crystal	space group	case	functional	perpendicular strain ε⊥ along the (0001) normal [%]
Ga2AlN3	P3m1	+2% isotropic strain within the (0001) plane	PBEsol	-0.825
ZnSiN2	R3m	+0.75% biaxial strain in the (0001) plane	PBE+D3(BJ)	-0.370
AlBAs2	R3m	-1.5% isotropic strain within the (0001) plane	PBEsol	0.584
hcp Ag	-	-0.5% isotropic strain within the (0001) plane	PBEsol	0.418
SrMg2N2	P-3m1	-0.8% isotropic strain within the (0001) plane	PBEsol	0.467
hexagonal LaCl3	P6_3/m	-4.5% isotropic strain within the (0001) plane	PBEsol	4.018
omega-Ti	-	-0.5% isotropic strain within the (0001) plane	PBEsol	0.228
sudburyite (PdSb)	P63/mmc	+1% biaxial strain in the (0001) plane	PBEsol	-1.038